Simulation summary

## PbSi₂CGe₂ (P3m1), (112̄0)-plane biaxial strain: +1%
PBEsol+D3(BJ) results
density of electronic states g(E) within roughly 0.2 eV on either side of the Fermi level: 0.061 states/eV per atom
strain energy: 2.242 meV/atom
average in-plane normal stress (+ tensile, − compressive): 1.792 GPa

## Y₃Si₂ (P4/mbm)
HSE06 results
volume per atom: 24 Å³ per atom

## Ca₃GeN₃ (R3̄)
PBEsol results
remark: doubtful
orientationally averaged electronic relative permittivity ε_r,∞: 6.644
direction-averaged lattice contribution to the thermal conductivity at 300 K: 6.162 W/mK
in-plane (⊥ c) lattice thermal conductivity at 300 K: 6.441 W/mK
phonon thermal conductivity along the c-axis at 300 K: 5.605 W/mK
isotropic average of the lattice thermal conductivity tensor at 300 K in the absence of isotopic disorder: 6.218 W/mK
n_∞ (orientational average): 2.578

## Ga₂B₄As₃Sb₃ (P3m1), (0001)-plane biaxial strain: +2%
r²SCAN results
calculated band gap: 0.2 eV

## Zn₃Cu₂ (P3̄m1)
r²SCAN results
volume per atom: 14 Å³ per atom

## Pb4CGe3 (P3m1)
HSE06 results
volume per atom: 28 Å³ per atom

## TlLaO₃ (P6₃/mmc)
r2SCAN+D3(BJ) results
remark: doubtful
directionally averaged hole effective mass (harmonic mean): 3.598 m0

## MnCd₂S₃ (P6₃mc), (112̄0)-plane biaxial strain: +2%
PET-OMat-S (machine-learned potential) results
remark: not the ground state
lowest zone-centre optic mode frequency (negative when imaginary): 25.66 cm-1

## Mo2Si3C5 (R3m), +2% biaxial strain in the (0001) plane, other dimensions held
PBEsol results
remark: without LO-TO splitting
highest-frequency Γ mode without LO–TO splitting: 799 cm-1

## Rb₄OCl₂ (I4/mmm)
SevenNet-l3i5 (machine-learned potential) results
elastic stiffness constant C44: 5.16 GPa
polycrystalline Poisson's ratio ν (Hill average): 0.304
polycrystalline longitudinal sound velocity: 2.964 km s⁻¹
polycrystalline transverse sound velocity: 1.573 km s⁻¹
Θ_D (elastic): 159.0 K

## InBa₃O₅ (I4/mcm)
PBEsol results
density of electronic states g(E) within roughly 0.4 eV on either side of the Fermi level: 1.039 states/eV per atom
Hill shear modulus: 28.42 GPa
Young's modulus E in the Hill approximation: 75.15 GPa
elastic stiffness constant C11: 103.6 GPa
elastic stiffness constant C12: 45.30 GPa
elastic stiffness constant C13: 53.15 GPa

## CuLi₅O₂Te (P4/mmm)
PBEsol results
m_e*: 0.61 m0

## CrReB₂ (Amm2)
PET-OMat-S (machine-learned potential) results
lowest zone-centre optic mode frequency (negative when imaginary): 201.7 cm-1

## CuNb₅ (P4/mmm)
PET-OMat-S (machine-learned potential) results
remark: without LO-TO splitting
highest-frequency Γ mode without LO–TO splitting: 220 cm-1

## In₂Au₄AsBi (Fmmm), constrained to the In₂Au₄SbBi lattice
HISS results
remark: doubtful: it relaxed to a cell whose proportions differ from the given one's by over 8%
density of electronic states g(E) within roughly 0.2 eV on either side of the Fermi level: 0.321 states/eV per atom

## Ag₄NaBr₅ (I4/mmm)
HSE06 results
calculated band gap: 2.2 eV

## Rb4GaBr5 (I4)
PET-OMat-S (machine-learned potential) results
elastic stiffness constant C44: 3.50 GPa
polycrystalline Poisson's ratio ν (Hill average): 0.283
polycrystalline longitudinal sound velocity: 2.426 km s⁻¹
polycrystalline transverse sound velocity: 1.334 km s⁻¹
Θ_D (elastic): 128.0 K

## ordered Mg₀.₂Cd₀.₈O (I4/m), (100)-plane biaxial strain: +1%
HSE06 results
remark: without LO-TO splitting
highest-frequency Γ mode without LO–TO splitting: 449 cm-1

## TiCr2 (Fd-3m)
PBEsol results
lowest zone-centre optic mode frequency (negative when imaginary): 235.2 cm-1

## Ti3Co2Cu (P4/mmm), +3% biaxial strain in the (001) plane
PBEsol results
calculated band gap: 0.0 eV

## Ca₃Ga₃Si₂NbO₁₄ (P321)
r²SCAN results
ε_s: 25
experiment: static permittivity 17.5 (langasite type, single crystal, along a, 298 K)

## Ti2Ta3 (R-3m)
SevenNet-0 (machine-learned potential) results
remark: without LO-TO splitting
highest-frequency Γ mode without LO–TO splitting: 158 cm-1

## Au₃Pt₂ (R3̄m), (0001)-plane biaxial strain: -1%
r²SCAN results
volume per atom: 16 Å³ per atom

## PdRb₂SSe (Imm2)
r²SCAN results
a-axis lattice constant: 3.725 Å
unit cell dimension b: 10.01 Å
unit cell dimension c: 7.521 Å
crystallographic density D_x: 4.599 g cm⁻³
avg. NN distance r_NN: 2.817 Å